Simulation summary

Compound & Symmetry & Case & Functional & Result \\
\hline
intermetallic Hf₂Bi & C2/m, monoclinic & spin-paired calculation & r2SCAN+rVV10 & volume 23.4 Å³/atom \\
LaAgOS & P4/nmm & - & r2SCAN+rVV10 & enthalpy of formation -2.25 eV/atom \\